Calculated properties

one-shot HSE06 on r2SCAN+rVV10 orbitals and geometries run on free-standing (001) slab of antipolar orthorhombic (Pbca) ZrO2 with 6 cation layers, indexed to 10.1 Å × 5.3 Å × 5.1 Å, uncovered surfaces, 1 Ge for Zr per 53 Å² of cell area, dopants in the subsurface cation layer (remark: not checked against measurements) finished: energy to incorporate germanium from rutile-structured GeO2 while expelling monoclinic ZrO2 = 0.220 eV per Ge